Sb3GaSe2S2Te2 (Cm) was studied in PET-OMAD-S+D3(BJ) (machine-learned potential), where its bulk modulus B0 equals 37 GPa.
ordered Mo₀.₅W₁.₅Ta (P-3m1, #164) was studied in PET-OMat-S (machine-learned potential), where its lowest zone-centre optic mode frequency (negative when imaginary) equals 137.4 cm⁻¹.
D022 NbPd3 (I4/mmm) (+5.4% shear strain between [110] and [001]) was studied in DFT-r2SCAN, where its electronic DOS in a window of about ±0.2 eV centered on the Fermi energy equals 0.449 states/eV per atom, its Fermi-surface average of vF equals 4.757 10⁵ m/s, its energy relative to the unstrained structure equals 15.67 meV/atom and its τ equals 6.095 GPa.
Within DSH, CaBeF₄ (calcium tetrafluoroberyllate) (I4₁/a, #88) is found to have a theoretical E_gap of 14.39 eV.